MoW3O12 [P1]
functional: r2SCAN meta-GGA
volume per atom: 13.2 Å3/atom

Fr6H2BrCl3 [Cm]
functional: PET-MAD-S 1.6+D3(BJ) (machine-learned potential)
transverse sound velocity v_t of the polycrystalline aggregate: 1.054 km s⁻¹
Debye characteristic temperature from elastic data: 102.9 K

monoclinic CoInO4 [P21/c, no. 14]
functional: rMS-RPBEl
net magnetic moment μ: 0.33 μB/atom

monoclinic Cs2TiF4Cl2 [C2/m, no. 12], at 3 GPa
functional: BEEF-vdW
volume per atom: 22.0 Å3/atom